DFT (PBEsol) run on Ag2F5 (C2/c), (110) face, d_slab = 9.6 Å finished: work function = 7.15 eV
optPBE-vdW run on ZrPt7Si2 (I4/mmm), (100) surface, 7.9 Å film finished: work function = 5.18 eV
HSE06 hybrid DFT run on Y3Si, (010) film, about 14 Å thick, with La for the outermost Y (remark: doubtful: this k-mesh is coarse for a metal) finished: work function = 2.55 eV
DFT-LDA run on Zn2CdSe3, neutral Zn monovacancy in a sheet, cell size N_atoms = 36 finished: work function = 6.15 eV
r2SCAN meta-GGA run on Mo2W2Ta3 (P-1), (100) face, d_slab = 8.1 Å finished: work function = 4.00 eV
DFT (PBEsol) run on Al3TiHf2 (P6_3/mmc), (10-10) face, d_slab = 9.2 Å finished: work function = 4.02 eV
DFT (PBEsol) run on PdAu2Al6 (Immm), (001) surface, 19.0 Å film finished: work function = 4.64 eV
DFT (PBEsol) run on La5CS4, (110)-oriented film, ≈13-Å-thick layer, film plane {210} in the underlying cubic frame, outermost La exchanged for Ce finished: work function = 2.63 eV
r2SCAN meta-GGA run on Bi2SbTe (R-3m), (10-10) surface, 6.6 Å film finished: work function = 4.51 eV
r2SCAN meta-GGA run on Zn4Cu5Ag (P4/mmm), (101) face, d_slab = 5.7 Å finished: work function = 4.25 eV
DFT (PBEsol) run on Fe8Al2Si (C2/m), (100) surface, 10.0 Å film finished: work function = 4.14 eV
DFT (PBEsol) run on Mo2Zr2C3 (R3m), (11-20) face, d_slab = 4.7 Å finished: work function = 3.46 eV
DFT (PBEsol) run on InNi2Co2Sb (P-6m2), (11-20) face, d_slab = 4.2 Å (remark: not the ground state) finished: work function = 4.39 eV
HSE06 hybrid DFT run on Cs2Pt3Te4 (Fmmm), (110) surface, 9.0 Å film finished: work function = 4.25 eV
r2SCAN meta-GGA run on Ag2Sr2Ge, (010)-oriented film, ~12 Å thick, indexed on the ordered crystal's axes, outermost Ag replaced by Zn finished: work function = 2.86 eV
r2SCAN meta-GGA run on Co5V (Cmmm), (100) face, d_slab = 8.7 Å (remark: doubtful) finished: work function = 4.34 eV